First-principles data

According to SevenNet-l3i5 (machine-learned potential), IrCoSi4 [R-3m] has a shear modulus (Hill average) of 17.87 GPa, a Young's modulus (Hill average) of 51.69 GPa, an elastic constant C11 of 176.7 GPa, an elastic constant C12 of 131.3 GPa, an elastic constant C13 of 156.9 GPa and an elastic constant C33 of 252.9 GPa.

At the PET-OMAD-S+D3(BJ) (machine-learned potential) level, Mo4S3Se4Te [Pm] shows a shear modulus (Hill average) of 44.67 GPa, a Young's modulus (Hill average) of 111.7 GPa and a Poisson's ratio (Hill average) of 0.250.

At the r²SCAN+D3(BJ)-ATM level, ordered InSb0.5P0.5 [P-4m2, tetragonal] shows a shear modulus (Hill average) of 26.89 GPa, a Young's modulus (Hill average) of 69.53 GPa, an elastic constant C11 of 99.29 GPa, an elastic constant C12 of 24.80 GPa, an elastic constant C13 of 43.59 GPa and an elastic constant C33 of 80.66 GPa.

At the r2SCAN meta-GGA level, MgHgZnO3 [P3m1] shows a shear modulus (Hill average) of 24.96 GPa, a Young's modulus (Hill average) of 69.92 GPa, an elastic constant C11 of 149.8 GPa, an elastic constant C12 of 95.96 GPa, an elastic constant C13 of 85.46 GPa and an elastic constant C33 of 240.1 GPa.